Computed values

We ran r2SCAN+rVV10 on the reaction [C2H5S]* + HfCl4 → Cl* + [C2H5S]HfCl3 at a full inhibitor layer of ethanethiol (bound by EtSH → C2H5S* + ½ H2; 6.3 per nm²) on bare Ru(0001) (1.57 nm² cell) (remark: not checked against measurements) and found that its ΔE, separated reactants → separated products is 0.95 eV.
We ran r2SCAN+rVV10//rev-vdW-DF2 on the surface reaction SiI₂(CH₃)₂_ads → SiI₂CH₃_ads + CH₃_ads over Mo(110) (remark: not checked against measurements) and found that its reaction energy for separately adsorbed reactants and products is -0.40 eV.